orthorhombic Ga2AlPAs2 [Imm2, No. 44], [001] axis strained uniaxially by +2.4%
functional: GFN1-xTB (tight binding)
total energy per atom referenced to zero strain: 2.547 meV atom⁻¹
σ (uniaxial, tension positive): 1.512 GPa

MgCdZn2O4 [P3m1], -3% uniaxial strain along [1-100], other dimensions held
functional: CHGNet 0.3.0 (machine-learned potential)
total energy per atom referenced to zero strain: 5.099 meV atom⁻¹
σ (uniaxial, tension positive): -4.095 GPa

HfMoCo2Si2 [Pmc21], +1.5% biaxial strain in the (001) plane
functional: PET-MAD-S 1.6 (machine-learned potential)
total energy per atom referenced to zero strain: 6.533 meV atom⁻¹
average in-plane stress (σ_xx + σ_yy)/2 (tensile > 0): 5.203 GPa

alpha-quartz SiO2 [P3221], -1.2% uniaxial strain along [0001]
functional: non-SCC DFTB (tight binding)
total energy per atom referenced to zero strain: 0.391 meV atom⁻¹
σ (uniaxial, tension positive): -0.842 GPa